1. As₂Ba₂NiO₈ [C2/m]: DFT-r2SCAN net moment 0.2 μB per atom
2. Sr2ZrRuO6 [I4/m]: DFT-PBE volume 13 Å³ per atom
3. CoFe₄Ni₃ [I4/mmm]: MEAM (force field) elastic constant C44 87.24 GPa
4. Al₂CoPt [Fm-3m]: DFT-PBEsol density of states within about 0.2 eV of the Fermi level 0.380 states/eV per atom, mean Fermi velocity 5.431 10⁵ m/s, spin polarisation near the Fermi level -6.28 %, largest spin moment on one atom 0.941 μB
5. O₆Pb₂SbSc [P4/mmm], ε_biax = +3.6% in the (100) plane, all other strains zero: DFT-HSE06 calculated band gap 3.2 eV
6. Bi₂GeTe₄, 2D sheet: DFT-HSE06 electron affinity 4.2 eV
7. rhombohedral cadmium metastannate, +1% (10-10) biaxial strain: DFT-PBEsol volume 13 Å³ per atom
8. AgMo [Pm-3m]: DFT-PBE (remark: doubtful: the cell is unstable against strain in DFT) elastic constant C11 60.26 GPa, elastic constant C12 228.7 GPa, elastic constant C44 114.7 GPa